Calculated properties

1. Cu3SbSe4 (Pmn21): r2SCAN D(E_F) with spin-orbit interaction 0.24 per eV per atom
2. Y5AlSi2 (I4/mcm): r2SCAN average net Bader charge per Y atom 1.38 e, average net Bader charge per Al atom -2.58 e, average net Bader charge per Si atom -2.14 e
3. LiIn2TiCl6 (P-1): r2SCAN+U volume per atom 24.5 A^3/atom
4. Pd6Ag5Te (Immm): r2SCAN volume per atom 16.5 A^3/atom
5. SrAg3Co4O12 (Im-3): r2SCAN+U V_zz at the Ag nucleus -8.02 ×10²¹ V/m², EFG asymmetry parameter η at the Ag site 0.34, V_zz at the Sr nucleus 0.00 ×10²¹ V/m², V_zz at the Co nucleus 10.5 ×10²¹ V/m², EFG asymmetry parameter η at the Co site 0.00, magnitude of e²qQ/h at the Co site 106 MHz
6. InSnTe3 (P-31m): r2SCAN+rVV10 elastic stiffness constant C11 69.9 GPa, elastic stiffness constant C12 25.4 GPa, elastic stiffness constant C13 9.8 GPa, elastic stiffness constant C33 27.3 GPa, elastic stiffness constant C44 4.6 GPa, elastic stiffness constant C15 2.1 GPa
7. La3BSe6 (Cmc21): r2SCAN+rVV10 shifted to the HSE06 gap refractive index along the a axis at 589 nm 2.82, RI at 589 nm (along b) 2.74, n_c(589 nm) 2.85
8. NbV2Fe3 (P4/mmm): r2SCAN ħω_p 4.53 eV, RMS Fermi velocity 3.73 ×10⁵ m/s, λ × ρ_0 9.59 ×10⁻¹⁶ Ω m², lowest Drude plasma frequency 3.24 eV, largest principal plasma frequency 5.05 eV, ρλ product along the best axis 7.92 ×10⁻¹⁶ Ω m²
9. Ba2SnBi2 (Immm): r2SCAN+rVV10 (remark: metallic, and in good metals electrons carry most of the heat) Pugh ratio (K/G) 1.92, longitudinal wave velocity 2.93 km s⁻¹, transverse sound velocity 1.63 km s⁻¹, v_m 1.81 km s⁻¹, Debye temperature θ_D 161 K, minimum lattice thermal conductivity 0.31 W/m-K
10. CsRb2NpF8 (I-4m2): r2SCAN+U shortest Np–F distance 2.19 Å, shortest Rb–F distance 2.88 Å, shortest Cs–F distance 2.93 Å
11. GaVF3 (Pm-3m): r2SCAN+U VB1–VB2 splitting in the spin channel of the VBM 0.00 eV
12. gallium sesquioxide (P6_3/mmc): r2SCAN E_above_hull 82 meV per atom, crystal binding energy relative to isolated atoms 4.85 eV per atom, density 6.11 g/cm^3 [measured: Ga2O3 (corundum, R-3c): density 6.44 g/cm³ (calculated from unit cell); Ga2O3 (β, monoclinic, C2/m): cohesive energy 4.9031 eV per atom (0 K)]
13. YPdZnSi2 (I-4m2): r2SCAN Y 4d contribution to N(E_F) in states per eV per Y atom 0.36, Pd 4d contribution to N(E_F) in states per eV per Pd atom 0.12, Zn 3d contribution to N(E_F) in states per eV per Zn atom 0.009, Si 3p contribution to N(E_F) in states per eV per Si atom 0.17
14. tin antimonide (I4mm): r2SCAN+rVV10 average net Bader charge per Sn atom 0.35 e, average net Bader charge per Sb atom -0.35 e
15. Na3Tl3CrO8 (R-3m): r2SCAN VB1–VB2 splitting in the spin channel of the VBM 0.03 eV
16. Cs3PuO4(OH)2·3H2O (C2/c): r2SCAN shortest O–H distance 0.97 Å, shortest Pu–O distance 1.86 Å, shortest Cs–O distance 3.07 Å